DFT results

formula	space group	theory	electric field gradient (EFG) Vzz at yttrium nuclei [×10²¹ V/m²]	Y-site field-gradient asymmetry parameter	electric field gradient (EFG) Vzz at ruthenium nuclei [×10²¹ V/m²]	Ru-site field-gradient asymmetry parameter	absolute value of eQV_zz/h at the ruthenium nucleus [MHz]	highest-frequency Ru NQR line [MHz]
Y-Ru-Cu compound Y2RuCu	P4/mmm, tetragonal	r²SCAN	0.29	0.00	4.42	0.00	49.1	14.7